Computed values

Within harmonic transition-state theory on rev-vdW-DF2, PF₂(a) → PF(a) + F(a) on the Mo(110) facet (remark: this method missed its lab check on barriers) is found to have a log10 of the forward rate constant in s⁻¹ at 200 °C of 12.3, a log10 of the forward rate constant in s⁻¹ at 300 °C of 12.4, a log10 of the forward rate constant in s⁻¹ at 400 °C of 12.4 and a log10 of the reverse rate coefficient in s⁻¹ per surface site at 300 °C, for unit coverages of the reacting species of 1.1.
a 4-layer WSe₂ slab with stacking order AbA-CaC-AbA-BcB (stacking listed bottom to top, anions in uppercase) was studied in r²SCAN+rVV10 (remark: not checked against measurements), where its change in average atomic-site electrostatic potential from layer 1 to layer 2 (numbered from the bottom up) equals 53.1 mV, its net electron transfer from layer 1 to the overlying layer 2 equals -1.49 ×10¹² cm⁻², its change in average atomic-site electrostatic potential from layer 2 to layer 3 (numbered from the bottom up) equals -47.1 mV, its net electron transfer from layer 2 to the overlying layer 3 equals 1.45 ×10¹² cm⁻², its change in average atomic-site electrostatic potential from layer 3 to layer 4 (numbered from the bottom up) equals -54.0 mV and its net electron transfer from layer 3 to the overlying layer 4 equals 1.47 ×10¹² cm⁻².
Chemical (antisite) disorder in trititanium aluminide in No. 194 (degree of long-range order η = 0.00, 1 for perfect order, 0 for a random alloy) was studied in r²SCAN on PBEsol geometries, where its N(E_F) equals 0.84 states/(eV atom) and its ΔE per atom with respect to the ideal crystal equals 0.108 eV/atom.
BCl3 adsorbed on dried a-SiO₂ with strained, exposed Si sites and 1.4 free OH/nm² (in-plane cell area 1.45 nm², pressure of the gas 10 Pa) was studied in transition-state theory on ωB97M-V//r²SCAN+rVV10 (remark: not checked against measurements; one patch of a glass that a learned potential made; the slab has a lower form), where its log10 of the equilibrium fractional coverage by the intact molecule at 250 °C, ignoring reactions equals -7.0.
Pb-substituted polar orthorhombic HfO₂ with Pb on 6.25% of cation sites and 3.12% of the O sites vacant to compensate it (zero pressure, single Hf₃₀Pb₂O₆₂ SQS realization, uniform (no nucleation or domain walls) switching via Pbcm with through-plane O displacement past the cations) was studied in r²SCAN+rVV10 (remark: this method missed its lab check; real films switch at far lower fields), where its E_c,int from the path's maximum slope, forward direction equals 17.0 MV/cm and its ideal coercive field from the steepest point of the switching energy profile, backward equals 17.1 MV/cm.
An O atom (bonded to 1 In, 1 Ga and 1 Zn; 3.01 Å from the defect) at an O vacancy holding one H (charge -1; as H on metal; the missing O was bonded to 1 In, 1 Ga and 1 Zn; nearest metals Zn at 1.9 Å, In at 2.2 Å, Ga at 2.4 Å, Ga at 3.0 Å and Ga at 3.4 Å) in amorphous 2:1:1 indium-gallium-zinc oxide was studied in HSE06 on r²SCAN geometries (remark: such values missed their lab check; a learned potential made the glass; metals trap two of the electrons, and in HSE06 such forms are almost never as stable as charge +1; includes a lasting rearrangement of the glass), where its ¹⁷O quadrupolar coupling constant C_Q equals 4.19 MHz.
the reaction C2H2* → CHC* + H* on Al-terminated γ-TiAl(110) was studied in harmonic transition-state theory on optB88-vdW//rev-vdW-DF2 (remark: the same calculation in rev-vdW-DF2 missed its lab check on barriers), where its log10 of the forward rate constant in s⁻¹ at 200 °C equals 8.7, its log10 of the forward rate constant in s⁻¹ at 300 °C equals 9.5, its log10 of the forward rate constant in s⁻¹ at 400 °C equals 10.1, its log10 of the reverse rate coefficient in s⁻¹ per surface site at 300 °C, for unit coverages of the reacting species equals 5.8 and its log10 of the fraction of gas-phase collisions with the surface that lead to reaction at 300 °C equals 0.0.
gaseous In(allyl)Me2⁻ (doublet, rearranged, anion of: (allyl)dimethylindium) was studied in ωB97X-D3(BJ), where its Hirshfeld charge q(In) equals 0.13 e and its unpaired spin population on indium from Hirshfeld analysis equals 0.72.
As(Ga) in hexagonal gallium nitride (N_defect = 1e20 cm^-3, charge state +2, free-carrier scattering omitted) was studied in PBEsol (partly with r²SCAN force constants) + T-matrix and Boltzmann transport (remark: the same calculation in r2SCAN missed its lab check on dopants that give free carriers), where its average mass-only phonon-defect scattering rate at 1 THz equals 0.00028 ns⁻¹, its average mass-only phonon-defect scattering rate at 1.5 THz equals 0.0015 ns⁻¹, its average mass-only phonon-defect scattering rate at 2 THz equals 0.0050 ns⁻¹, its average mass-only phonon-defect scattering rate at 3 THz equals 0.034 ns⁻¹, its average mass-only phonon-defect scattering rate at 4 THz equals 0.24 ns⁻¹ and its average mass-only phonon-defect scattering rate at 6 THz equals 0.68 ns⁻¹.
Ge(C) in 4H-silicon carbide in No. 186 (4H structure, h site of the C sublattice, 1 × 10^20 charge-neutral defects per cm³) was studied in PBEsol (partly with r²SCAN force constants) + T-matrix and Boltzmann transport (remark: the same calculation in r2SCAN missed its lab check), where its average mass-only phonon-defect scattering rate at 2 THz equals 0.45 ns⁻¹, its average mass-only phonon-defect scattering rate at 3 THz equals 2.9 ns⁻¹, its average mass-only phonon-defect scattering rate at 4 THz equals 14 ns⁻¹, its average mass-only phonon-defect scattering rate at 6 THz equals 220 ns⁻¹, its average mass-only phonon-defect scattering rate at 8 THz equals 88 ns⁻¹ and its average mass-only phonon-defect scattering rate at 12 THz equals 65 ns⁻¹.
An O atom (neighbours Ga at 1.82 Å (which has 4 O), In at 2.06 Å (4 O), In at 2.24 Å (5 O); 3.21 Å from the defect) at an O vacancy (charge +2; the missing O was bonded to 2 Ga and 1 Zn; nearest metals Zn at 2.1 Å, Ga at 2.7 Å, Ga at 2.9 Å, Ga at 3.3 Å and Ga at 3.3 Å) in amorphous In-Ga-Zn oxide (In:Ga:Zn = 1:2:1) was studied in LAK ΔSCF on r²SCAN geometries (remark: not checked against measurements; a learned potential made the glass; includes a lasting rearrangement of the glass; without the cell's charged background, about 0.2 eV higher per unit of positive charge), where its O 1s core-level shift (CLS) from the mean O binding energy in the pristine film equals -0.41 eV.
An O atom (bonded to 3 In and 1 Zn; to 3 In and 2 Zn without the defect; 2.98 Å from the defect) at interstitial H (charge -1; as H on metal; nearest metals Zn at 1.7 Å, Zn at 1.7 Å, Zn at 2.9 Å, In at 2.9 Å and Zn at 3.1 Å) in amorphous In-Zn-O with In:Zn = 1:3 was studied in r²SCAN (remark: not checked against measurements; a learned potential made the glass; usually not the lowest form at this charge; without the cell's charged background, about 0.2 eV higher per unit of positive charge; with the core hole its sign may differ), where its O 1s binding energy shift without final-state effects, relative to the O average in the defect-free film equals 0.08 eV and its O 1s binding energy shift in the initial-state approximation, relative to the same atom without the defect equals -0.07 eV.